Computed values

free-standing brookite TiO₂(111) slab with 4 cation layers, planes indexed using lattice constants 9.2, 5.4, 5.1 Å, after adsorption of 4 H₂O on each face of the 74 Å² cell by r2SCAN+rVV10 (remark: not checked against measurements; these methods wrongly put other TiO2 phases below rutile) → 0 K formation energy E_f relative to bulk rutile (P42/mnm) and H₂O(g) 2.3 meV per cation, relative energy of the corresponding bulk phase (bulk rutile, P42/mnm, taken as zero) -15.8 meV per cation